Computed values

PBEsol gives orthorhombic Sn3Ge2C3 (space group #35) an average distance from Ge to the nearest atom of 2.467 angstrom. PBEsol gives monoclinic Mg2HfGeO6 (space group #8) an average distance from Ge to the nearest atom of 1.793 angstrom and an average distance from Hf to the nearest atom of 1.899 angstrom. r2SCAN gives monoclinic ordered Ge0.75Si1.25C (space group #6) an average distance from Ge to the nearest atom of 2.092 angstrom.